According to r2SCAN meta-GGA, BiSr<sub>2</sub>SbO<sub>6</sub> [No. 14] has a bulk over shear modulus of 2.21, a longitudinal sound speed of 5.64 km/s, a transverse sound speed of 2.99 km/s, a mean sound speed of 3.35 km/s, a Debye temperature of 407 K and a minimum lattice thermal conductivity of 1.1 W/(m K).